Calculations on the (010) Y3Ag2Al3 surface in Cmcm (terminated by 2 Y over 2 Al) with r2SCAN yield a surface energy of 1.05 J m⁻². Calculations on the (010) Ba2BiAlS5 surface in Pnma (terminated by Ba over S) with r2SCAN+rVV10 yield a surface energy of 0.55 J m⁻². With r2SCAN+rVV10, we obtain for the (110) surface of AgPb4O4Cl in P4/n (ending in Pb over O) a surface energy of 0.58 J m⁻². Calculations on the (10-110) surface of Ti5C4O in R-3m (ending in Ti5C4O over Ti5C4O) with r2SCAN yield a surface energy of 1.64 J m⁻². With r2SCAN, we obtain for the (100) YMg2Pt surface in Cmcm (terminated by YMg2Pt over YMg2Pt) a surface energy of 1.19 J m⁻². Calculations on the (10-10) surface of La2Al2I in P63/mmc (ending in Al2I over 4 La) with r2SCAN+rVV10 yield a surface energy of 1.15 J m⁻². With r2SCAN, we obtain for the (0001) CaCO3 surface in P321 (terminated by half a layer of Ca over CO3) a surface energy of 0.73 J m⁻². Experiment gives CaCO3 (R-3c) a surface energy of 0.23 J/m² (single crystal, 298 K). Calculations on the (11-1) C12H12CdI2N6 surface in P-1 (terminated by 2 H over 2 H and C2I) with r2SCAN+rVV10 yield a surface energy of 0.15 J m⁻².